DFT results

Formula & System & Functional & Remark & O 1s binding energy (referenced to the vacuum level of the adsorbate-free surface, calibrated to one measured line) [eV] & O 1s chemical shift referenced to the substrate's own O 1s line [eV] \\
\hline
dried amorphous SiO$_{2}$ substrate with exposed, strained silicon sites and 1.4 × 10¹⁴ free OH groups per cm² & surface O atom (bonded to 2 Si, and to Hf of the adsorbate; 0.8 Å below the adsorbate-free surface's top heavy atom) beside intact adsorbed Hf(OMe)4, surface coverage 0.69 nm⁻² & PBEsol ΔSCF on r2SCAN+rVV10 geometries & its lab check passed, but had no case like this; one small patch, and a learned potential made the glass; the surface is metastable, as it has a lower form; at best metastable, as a reacted form is lower & 537.69 & -0.49 \\